| formula | case | method | remark | quadrupole coupling C_Q of ¹¹⁵In [MHz] |
|---|---|---|---|---|
| a-InGaZnO4 obtained at a quenching rate of 3 K ps⁻¹ | In atom (bonded to 5 O; 3.50 Å from the defect) at an O vacancy holding one H (charge +1; as H on metal; the missing O was bonded to 1 In, 1 Ga and 2 Zn; nearest metals Ga at 1.9 Å, Zn at 2.1 Å, Zn at 2.5 Å, In at 2.6 Å and Ga at 3.5 Å) | HSE06 on r2SCAN geometries | such values missed their lab check, which had only other elements; a learned potential made the glass | 191 |